Computed values

Task: estimate the LC-ωPBE-D3(BJ)/SMD//B3LYP-D4 result for the aqueous cleavage of the Ti-O bond of Ti(OH)3-OTi(OH)3 (a cluster model of TiO2) by water (3 further explicit waters, in pure water, hydrolysis) (remark: this method missed its lab check; the metal has fewer neighbors than in many solids, so may react far more easily than its film; the metal may hold too few waters; ωB97M-V's barriers on metals are below measured ones; forms with a further bridge, which can be much lower, were left out).
Answer: largest free energy barrier at 25 °C measured from the reactants or any preceding minimum 39.2 kJ/mol and common logarithm of the transition-state theory (TST) rate per bond per second in pure water at 25 °C 5.9

Task: estimate the ωB97X-D3(BJ) result for the gas-phase ligand exchange ScCp2Cl + GeH4 → ScHCp2 + GeH3Cl.
Answer: R_Sc–Cl (reacting bond in reactant 1) 2.37 Å, BO_Mayer(Sc–Cl) of the reacting bond in reactant 1 1.00, atomic charge of Sc in the first reactant from Hirshfeld population analysis 0.44 e, reacting Ge-H bond distance in reactant 2 1.53 Å, Mayer bond order in reactant 2 of the Ge–H bond involved in the reaction 0.96 and net atomic charge of Ge in the second reactant from Hirshfeld analysis 0.24 e

Task: estimate the DFT-r2SCAN result for Ag_i at the Zn-terminated core of the 30° Shockley partial in zinc(II) sulfide (F-43m) (Burgers vector 1/6⟨112⟩, line along ⟨110⟩, glide plane (111), core structure: glide set, unreconstructed, one defect per 15.2 Å of line).
Answer: d_min(Ag–X) in bulk, X = any neighboring atom, charge state +1 2.56 Å and Löwdin charge of Ag in the bulk, charge state +1 0.56 e

Q: What does DFT-HSE06 give for a Ga vacancy with added 3 H near the interface of Al2SiO5 on GaN(0001) (3.5 Å deep in GaN, interface 1, Ga-face (0001) GaN/Al2SiO5) (remark: one site in one model; its depth differs with its charge)?
A: The spin-only total magnetic moment of the supercell, charge state +5 is 1 μB and the Hirshfeld spin on the main spin-bearing atom, N, q = +5 is 0.37 μB.

Task: estimate the optB88-vdW//rev-vdW-DF2 result for Mo(PhEt)2 adsorbed on Mo(321) precovered with 7.8 H per nm² (1.67 nm² cell, PhEt: ethylbenzene) (remark: the same calculation in rev-vdW-DF2 missed its lab check on clean surfaces; an adsorbate's ring lies on the surface, and has nearly left its metal).
Answer: binding energy to the surface (negative if bound) -4.64 eV and adsorption energy difference from the bare surface (positive if weaker) 0.89 eV

Q: What does DFT-r2SCAN give for an In atom (bonded to 5 O; 3.72 Å from the defect) at an O vacancy with one H 3.3 Å away (charge -1; as H on metal; the missing O was bonded to 1 In and 2 Ga; the metals nearest to the vacant site are In at 1.5 Å, Ga at 1.7 Å, Ga at 2.7 Å, Ga at 3.5 Å and In at 3.7 Å) in In-Ga-O in the amorphous phase (In:Ga at. ratio 1:1) (remark: not checked against measurements; a learned potential made the glass; metals trap two of the electrons, and in HSE06 such forms are almost never as stable as charge +1; without the cell's charged background, about 0.2 eV higher per unit of positive charge; with the core hole its sign may differ)?
A: The In 1s binding energy shift without final-state effects, relative to the In average in the defect-free film is -0.43 eV and the initial-state ΔBE(In 1s) vs. the same atom without the defect is -0.48 eV.

Q: What does r2SCAN + T-matrix and Boltzmann transport give for the point defect Rh_Si in zinc-blende Ge0.5Si0.5 (F-43m) (ordered host, 1×10²⁰ defects per cm³ in charge state 0, spin 2S = 1) (remark: this method missed its lab check; leaves out scattering by the defect's spin or reorientation; rough, as its electronic state depends on the k-points; the real, disordered material conducts heat much less well)?
A: The average phonon-defect relaxation rate 1/τ at 0.5 THz, force-constant change only is 0.27 ns⁻¹, the average phonon-defect relaxation rate 1/τ at 1 THz, force-constant change only is 8.8 ns⁻¹, the average phonon-defect relaxation rate 1/τ at 1.5 THz, force-constant change only is 300 ns⁻¹, the average phonon-defect relaxation rate 1/τ at 2 THz, force-constant change only is 110 ns⁻¹, the average phonon-defect relaxation rate 1/τ at 3 THz, force-constant change only is 84 ns⁻¹ and the average phonon-defect relaxation rate 1/τ at 4 THz, force-constant change only is 79 ns⁻¹.

Q: What does RPBE on r2SCAN geometries give for Cr on Ti's site in TiSi2 (Cmcm)?
A: The Cr site moment, m(Cr) is 1.63 μB.

Q: What does RPBE//rev-vdW-DF2 give for CO2* → CO* + O* over Ir(211) with a CO precoverage of 7.3 per nm² (1.09 nm² surface supercell) (remark: the layer rearranges into a lower form than its reference; the layer has a lower arrangement that the search missed; the barrier may be too high, as the path starts above the reactants' lowest state; counts from the reactant's rearranged layer; the reactant is unbound in this method, so this means little)?
A: The ETS − EIS, with the adsorbed reactant as initial state is 0.82 eV.

Task: estimate the r2SCAN (VASP) result for N-site Te at the (111) ISF in aluminum nitride (F-43m) (q = +1).
Answer: Q_Bader(Te), site nearest the fault plane -1.6 e, d_min(Te–Al) at the site closest to the fault plane 2.391 Å, off-center displacement of Te at the site closest to the fault plane 0.04 Å, net atomic charge of Te from Bader analysis, far from the fault -1.5 e, distance from Te to its nearest Al neighbor in the bulk-like region far from the fault 2.382 Å and off-center displacement of Te far from the fault 0.03 Å

Q: What does r2SCAN+rVV10 give for the band of the symmetric Si-C stretch of CH3 bonded to Si (one mode per cell) at the reacting site before the step O-H* + O-SiMe2(NMe2)* → (O)2SiMe2* + HNMe2 (earlier: SiMe2(NMe2)2 binds at O-H and loses NMe2 as HNMe2) on a-SiO2 (4.1 OH/nm²) (1.5 nm² supercell) (remark: not checked against measurements; one small patch, and a learned potential made the glass; less sure, as it couples to atoms that were held)?
A: The IR intensity per cell with the field normal to the surface is 5.7 km/mol.

Q: What does RPBE ΔSCF on r2SCAN+rVV10 geometries give for a Zn atom (bonded to 2 C, and to Ru of the surface) of intact adsorbed ZnEt2 on Ru(0001), with a quarter layer of O in hcp hollows (2×2) (coverage 0.57 per nm²) (remark: its lab check passed, but had no case like this; its calibration, in a metal, may not carry over; at best metastable, as a reacted form is lower)?
A: The BE(Zn 2p3/2) relative to the Fermi edge with single-line experimental calibration is 1021.31 eV.

Task: estimate the r2SCAN+rVV10 result for the band of the symmetric C-H stretch of CH3 bonded to N (one mode per cell) at the reacting site after the step SiMe3(NMe2) → SiMe3* + NMe2* on pristine m-ZrO2(-111) surface (1.3 nm² supercell) (remark: such values missed their lab check in r2SCAN+rVV10; the product may have lower forms).
Answer: ω_harm 2939 cm-1, 0→1 transition wavenumber (Morse oscillator estimate) 2814 cm-1 and harmonic vibrational frequency upon H-to-D isotopic substitution 2118 cm-1

Q: What does DFT-r2SCAN give for solute Co atoms in iridium dioxide (P42/mnm) (Δμi ≤ 0 and vacancy E_f ≥ 0 as the only bounds on the rich limits, no limits from other compounds) (remark: not checked against measurements)?
A: The Q_int (equilibrium, Ir-rich, from the most stable site) is 2.93 eV and the Q_int (equilibrium, O-rich, from the most stable site) is 5.79 eV.

Q: What does DD-RSH-CAM give for the point defect Fe_Hf in ordered Hf0.5Zr0.5O2 (P-1) (alloy with ordered site occupancies) (remark: this method missed its lab check on levels)?
A: The 300 K emission peak width (FWHM) for capture of a VBM hole by the -2 charge state is 0.70 eV.

Q: What does r2SCAN-D4//ωB97X-D3(BJ) (ωB97X-V for some structures) give for the vapor-phase conversion of NiCl2 and SiH2Cl2 into NiHCl and SiHCl3 by exchange of ligands (remark: not checked against measurements)?
A: The enthalpy of the transition state at 298 K relative to the separated reactants for step 1 of 2 on the triplet pathway is 8.1 kJ/mol.

Task: estimate the r2SCAN+rVV10 on rev-vdW-DF2 geometries result for an ordered monolayer of the carboxylic acid C13H23F3O2 (R-COOH → RCOO* + ½ H2, R = 12,12,12-trifluorododecyl) on pristine (100) face of TiN (2-molecule cell, 3.2 molecules/nm²) (remark: not checked against measurements).
Answer: energy change per molecule on reaction of the gas with the uncoated surface (negative if energy is released) -3.43 eV and surface work function prior to functionalisation 2.79 eV

Q: What does LAK on r2SCAN geometries give for Zn-site-doped InGaZnO4 (R3m, Sb/(Sb + Zn) = 4 at.%, N_Sb = 4.9×10²⁰ cm⁻³) (ordered uncharged dopants of point symmetry m, crystal with separate gallium and zinc layers, r2SCAN-optimized lattice of the undoped material, spin-orbit effects ignored) (remark: not checked against measurements)?
A: The EF − EC is 0.590 eV.

Q: What does r2SCAN with HSE06 band edges give for Co on Dy's site in Dy2O3 (Ia-3) (on the 8a site with 6 O neighbours at a mean 2.28 Å, with the pure elements as reservoirs) (remark: the guest's 4f shell is frozen; not checked against measurements)?
A: The defect formation energy at mid-gap is 7.68 eV and the favoured charge state with the Fermi energy at the middle of the band gap is -1 e.

Q: What does r2SCAN-D4//ωB97X-D3(BJ) give for the gas-phase formation of Ni(CH2CHCH2)Br and CH3CHCH2 from Ni(CH2CHCH2)2 and HBr by protonolysis (remark: the same calculation in ωB97M-V missed its lab check on activation energies)?
A: The enthalpy barrier at 298 K with respect to the free reactants on the singlet potential energy surface is -6.0 kJ/mol.

Q: What does RPBE//rev-vdW-DF2 give for the reaction Ru(chd)(CO)3* → Ru(chd)(CO)2* + CO* on Ru/Si-terminated CsCl-type RuSi(110) (chd: 1,3-cyclohexadiene) (remark: this method puts whole depositions too far uphill)?
A: The ΔE_rxn (species adsorbed separately) is -1.08 eV.

Task: estimate the TASK result for substitutional Si on an Al site near the amorphous Al2O3/amorphous InGaZnO4 interface (0.5 Å from interface 2 in a-Al2O3, coordinated by 4 O) (remark: one site in one model; shallow levels aren't counted).
Answer: equilibrium charge state over the entire bandgap of amorphous InGaZnO4 1 e

Task: estimate the r2SCAN+rVV10 result for (001)-oriented polar orthorhombic Hf0.5Zr0.5O2 (space group Pca2_1) between short-circuited (110)-oriented tungsten electrodes (8 cation planes, ordered alloy film, bcc W strained in-plane to the film, monodomain with abrupt interfaces, P from cubic fluorite, top electrode's first atomic layer swapped entirely for Pt, down-polarized (away from the top interface)) (remark: the same calculation in HSE06 missed its lab check; an electrode reconstructed).
Answer: n-type SBH (polarization away from the interface) 2.26 eV, n-type SBH (polarization into the interface) 2.07 eV, φBp at the interface where P points from the electrode into the film 2.33 eV and EF − EV at the interface that the polarisation points towards 2.52 eV

Task: estimate the PBE0-D3(BJ)//ωB97X-D3(BJ) result for the gas-phase ion-pair formation e⁻ + ScCl3(thf) → ScCl3⁻ + THF⁺ + e⁻ (thf: tetrahydrofuran) (remark: not checked against measurements).
Answer: thermodynamic threshold (T = 0 K) 8.82 eV